DFT results

Calculations on Mo incorporated on the Zr sublattice (next to 3 Si and 4 Zn) in Zr2ZnSi in C2, monoclinic (1 in 14) with r²SCAN+rVV10 yield a substitution energy of 1.50 eV.
With r²SCAN+SOC, we obtain for a neutral Al-on-Rh antisite defect in Rh2CuAl in P4/mmm, tetragonal (32-atom cell) a density of states within about 0.4 eV of the Fermi level of 0.662 states/eV per atom.
Calculations on Na substituting for Ca in BaCaS2 in P63/mmc (1 in 8) with GGA-PBEsol yield a substitution energy of 3.72 eV.
With HSE06, we obtain for Rb incorporated on the Cs sublattice (19-fold site) in Cs2NaGaF6 in R-3m, rhombohedral (1 in 8) a lattice constant a of 6.265 Å, a lattice constant c of 30.46 Å, a mean distance from the doped site to its 19 nearest neighbours of 3.420 Å and a change in volume per atom of -0.874 %.
Calculations on Pd2Pt8Ag in C2/m, monoclinic with EAM (force field) yield an elastic Debye temperature of 252.2 K.
Calculations on Na3SeH in Pm-3m with MACE-MPA-0 (machine-learned potential) yield a bulk modulus of 20 GPa.
With HSE06, we obtain for the (100) face of InAl2Sb3 in C2, monoclinic (6.7 Å film) an ionization potential of 5.16 eV.
With GGA-PBEsol, we obtain for Sn incorporated on the In sublattice (next to 2 In and 10 Sr) in Sr7In3O2 in P2/m, monoclinic (1 in 6) a density of states within about 0.4 eV of the Fermi level of 0.381 states/eV per atom.
Calculations on Mo incorporated on the Sn sublattice in Cu3Sn in P63/mmc, hexagonal (1 in 6) with GGA-PBEsol yield a substitution energy of 2.17 eV.
With RS-DDH, we obtain for Ge incorporated on the Si sublattice in petedunnite (CaZnSi2O6) (1 in 8) a calculated widest gap near the Fermi level of 7.317 eV and a calculated gap between filled and empty levels of 7.317 eV.
Calculations on rhombohedral calcium monouranate with GGA-PBEsol (remark: doubtful) yield a hole mass (harmonic mean over directions) of 1.661 m_e.
With vdW-DF2, we obtain for the (101) surface of ScTi2Co3 in P4/mmm (11.3 Å film) (remark: doubtful: it includes the strain energy of another functional's geometry) a surface energy of 1.90 J/m².
With PET-MAD-S 1.6+D3(BJ) (machine-learned potential), we obtain for Pt5S4Se6 in P3m1 a shear modulus (Hill average) of 28.94 GPa, a Young's modulus (Hill average) of 72.38 GPa, an elastic constant C11 of 151.3 GPa, an elastic constant C12 of 49.91 GPa, an elastic constant C13 of 28.42 GPa and an elastic constant C33 of 36.10 GPa.
Calculations on a neutral Ni interstitial in Ra2IrNiO6 in Fm-3m, cubic (30-atom cell, from the pure elements) with HSE06 (remark: doubtful: it includes the strain energy of another functional's geometry) yield a defect formation energy of 0.92 eV.
With GGA-PBEsol, we obtain for the (101) face of TiMo2Ga2 in P4/mbm, tetragonal (9.1 Å film) (remark: doubtful: the cells may differ in a second way, such as a distortion that only some of them made, so their differences needn't come from the stated change) a density of states within about 0.2 eV of the Fermi level of 0.676 states/eV per atom.
With HSE06, we obtain for Ru substituting for Hf in tetragonal SrHfO3 in I4/mcm (1 in 6) (remark: doubtful: it includes the strain energy of another functional's geometry) a substitution energy of 8.18 eV.